Relaxed structures from a DFT study of one Sc atom on free-standing monolayer 1H-WSe2 with a vacancy of one W and all its six Se neighbours

They can include metastable forms and reference structures, such as a clean host or a free molecule. Learned potentials proposed many of the starting structures, and made any amorphous part.

A slab (ScSe48W26, net moment 1 μB), relaxed in r2SCAN+rVV10:
75
Lattice="14.8463 8.5715 0 -14.8463 8.5715 0 0 0 17" pbc="T T F"
Se -1.584 4.728 6.722
Se 1.575 4.636 6.756
Se -8.187 4.727 6.812
Se -4.877 4.665 6.812
Se 4.915 4.68 6.774
Se -9.954 7.566 6.802
Se -6.591 7.596 6.811
Se -3.28 7.614 6.776
Se 0.011 7.632 6.775
Se 3.293 7.566 6.784
Se 6.607 7.586 6.789
Se 9.945 7.568 6.758
Se -8.293 10.443 6.79
Se 8.36 10.45 6.821
Se -4.923 10.507 6.801
Se -1.629 10.521 6.754
Se 1.67 10.506 6.756
Se 4.975 10.475 6.805
Se -6.613 13.309 6.802
Se 3.315 13.42 6.78
Se -3.226 13.476 6.793
Se 11.833 10.291 6.855
Se -11.864 10.241 7.046
Se 0.022 13.703 7.155
W -1.361 2.919 8.421
W 3.268 5.623 8.436
W -3.251 5.69 8.436
W 0.006 5.71 8.439
W 4.949 8.537 8.447
W -1.639 8.601 8.435
W 1.662 8.584 8.435
W -9.967 11.362 8.399
W -3.242 11.497 8.443
W 0.023 11.46 8.356
W 3.299 11.461 8.446
W 1.202 2.869 8.502
W -9.831 5.68 8.499
W -6.531 5.669 8.469
W 6.563 5.673 8.456
W 9.884 5.708 8.477
W 11.595 8.288 8.476
W 8.277 8.533 8.455
W -8.272 8.552 8.467
W -4.92 8.573 8.45
W 10.066 11.33 8.467
W -6.618 11.406 8.461
W 6.665 11.393 8.469
W -11.61 8.146 8.576
W 2.034 14.551 8.588
W -1.951 14.682 8.583
Sc -0.431 0.42 9.725
Se -8.156 4.709 10.144
Se -4.851 4.685 10.107
Se -1.601 4.718 10.11
Se 1.593 4.67 10.127
Se 4.886 4.657 10.09
Se -6.571 7.607 10.112
Se -3.266 7.613 10.102
Se 0.01 7.636 10.093
Se 3.285 7.567 10.091
Se 6.594 7.587 10.113
Se 8.355 10.434 10.112
Se -8.326 10.458 10.097
Se -4.911 10.497 10.1
Se 1.625 10.538 10.071
Se 4.959 10.456 10.101
Se -1.586 10.558 10.072
Se -6.633 13.303 10.124
Se 0.043 15.047 10.123
Se -2.852 1.651 10.163
Se -9.893 7.566 10.211
Se 9.921 7.593 10.158
Se 3.362 13.345 10.219
Se -3.277 13.41 10.182
Se -12.76 9.765 10.278

A slab (ScSe48W26, net moment 1 μB), relaxed in r2SCAN+rVV10:
75
Lattice="14.8463 8.5715 0 -14.8463 8.5715 0 0 0 17" pbc="T T F"
Se -8.197 4.739 6.845
Se -1.585 4.686 6.833
Se 1.583 4.686 6.833
Se 8.195 4.738 6.845
Se -9.977 7.599 6.82
Se -6.597 7.596 6.846
Se -3.272 7.628 6.844
Se 3.27 7.628 6.843
Se 6.595 7.596 6.845
Se 9.975 7.598 6.819
Se -4.969 10.493 6.847
Se 4.967 10.493 6.847
Se -3.301 13.417 6.814
Se 3.299 13.417 6.814
Se -4.854 4.664 6.861
Se 4.852 4.663 6.861
Se -0.001 7.669 6.851
Se -11.966 10.226 6.853
Se 11.965 10.227 6.853
Se -8.376 10.447 6.859
Se 8.375 10.447 6.858
Se -1.607 10.617 6.864
Se 1.605 10.617 6.863
Se -0.001 13.881 6.865
W -1.322 2.826 8.5
W 1.32 2.826 8.5
W -9.885 5.72 8.5
W -6.536 5.674 8.5
W -3.239 5.687 8.5
W -0.001 5.709 8.5
W 3.237 5.687 8.5
W 6.534 5.674 8.5
W 9.883 5.72 8.5
W -11.707 8.262 8.5
W 11.705 8.261 8.5
W -8.296 8.539 8.5
W 8.295 8.539 8.499
W -4.943 8.571 8.5
W -1.644 8.647 8.5
W 1.643 8.647 8.5
W 4.941 8.571 8.5
W -10.116 11.297 8.5
W 10.115 11.297 8.5
W -6.666 11.402 8.5
W 6.664 11.402 8.5
W -3.304 11.499 8.5
W 3.302 11.499 8.5
W -0.001 11.714 8.5
W -1.867 14.561 8.5
W 1.865 14.561 8.5
Sc -0.001 17.126 8.504
Se -4.854 4.663 10.139
Se 4.852 4.664 10.139
Se -0.001 7.669 10.15
Se -11.967 10.226 10.147
Se 11.965 10.226 10.147
Se -8.376 10.447 10.141
Se 8.374 10.447 10.141
Se -1.607 10.617 10.137
Se 1.605 10.617 10.137
Se -0.001 13.881 10.136
Se -8.197 4.738 10.154
Se -1.585 4.686 10.167
Se 1.583 4.686 10.167
Se 8.195 4.739 10.154
Se -9.977 7.599 10.18
Se -6.597 7.596 10.155
Se -3.272 7.628 10.157
Se 3.271 7.628 10.156
Se 6.595 7.596 10.154
Se 9.975 7.598 10.18
Se -4.969 10.493 10.153
Se 4.967 10.493 10.153
Se -3.301 13.417 10.186
Se 3.299 13.417 10.186

A slab (ScSe48W26, net moment 1 μB), relaxed in r2SCAN+rVV10:
75
Lattice="14.8463 8.5715 0 -14.8463 8.5715 0 0 0 17" pbc="T T F"
Se -8.154 4.716 6.839
Se -1.579 4.696 6.827
Se 1.576 4.697 6.827
Se 8.152 4.716 6.839
Se -9.917 7.563 6.801
Se -6.574 7.58 6.844
Se -3.255 7.641 6.847
Se 3.253 7.642 6.847
Se 6.572 7.58 6.844
Se 9.916 7.563 6.802
Se -0.001 7.693 6.85
Se -4.975 10.483 6.849
Se 4.973 10.483 6.848
Se -3.362 13.401 6.769
Se 3.36 13.4 6.769
Se -4.826 4.641 6.861
Se 4.824 4.641 6.861
Se -12.009 10.179 6.867
Se 12.007 10.179 6.867
Se -8.389 10.431 6.861
Se 8.387 10.431 6.861
Se -1.596 10.671 6.87
Se 1.594 10.671 6.871
Se 0 14.108 6.916
W -1.291 2.855 8.5
W 1.29 2.856 8.5
W -9.832 5.689 8.5
W -6.504 5.654 8.5
W -3.228 5.689 8.5
W -0.001 5.725 8.5
W 3.226 5.689 8.5
W 6.503 5.655 8.5
W 9.83 5.689 8.5
W -11.606 8.203 8.5
W 11.605 8.203 8.501
W -8.274 8.521 8.5
W 8.272 8.521 8.5
W -4.935 8.564 8.5
W 4.933 8.564 8.5
W -1.631 8.681 8.5
W 1.629 8.68 8.5
W -10.141 11.271 8.5
W 10.139 11.271 8.5
W -6.681 11.39 8.5
W 6.679 11.39 8.5
W -3.321 11.509 8.5
W 3.32 11.509 8.5
W -0.002 11.801 8.5
W -2.029 14.549 8.5
W 2.027 14.549 8.5
Sc -0.001 16.779 8.496
Se -4.826 4.641 10.139
Se 4.824 4.641 10.139
Se -12.009 10.18 10.133
Se 12.007 10.18 10.133
Se -8.389 10.431 10.139
Se 8.387 10.431 10.139
Se -1.597 10.671 10.131
Se 1.594 10.671 10.13
Se -0.001 14.109 10.084
Se -8.154 4.716 10.161
Se -1.578 4.696 10.173
Se 1.576 4.697 10.173
Se 8.152 4.716 10.16
Se -9.917 7.563 10.199
Se -6.574 7.58 10.156
Se -3.255 7.641 10.153
Se 3.253 7.641 10.153
Se 6.572 7.58 10.156
Se 9.915 7.563 10.199
Se -0.001 7.693 10.151
Se -4.975 10.484 10.151
Se 4.973 10.483 10.152
Se -3.362 13.401 10.231
Se 3.36 13.4 10.231
